HISS run on Ga dangling bond (backed by three N) with Si in place of the Ga near the interface of Al2SiO5 on GaN(0001), 0.8 Å into the GaN from interface 1, the Ga face, (0001), of GaN against Al2SiO5 (remark: one site in one model; a hybrid's energy for a metal is a doubtful reference; not checked against measurements) finished: passivation reaction energy (negative if exothermic) exchanging atoms with Si and α-Ga (Fermi level at mid-gap of GaN) = -0.07 eV